Simulation summary

Compound & Symmetry & System & Theory & Calculated max. energy gap near EF [eV] & Calculated HOMO-LUMO energy gap ΔEHL [eV] & Total magnetization of the cell [μB] & Largest local spin magnetic moment μ_spin [μB] \\
\hline
hexagonal CsLuTe2 & P63/mmc & Zr substitutional on Lu, 1 out of 8 & HSE06 hybrid DFT & 1.195 & 0.000 & 1 & 0.550 \\